Within hybrid DFT (HSE06), Pb2Sn2HgSe5 in Cm is found to have a theoretical min. direct gap of 0.881 eV and a directionally averaged hole effective mass (harmonic mean) of 0.217 mₑ.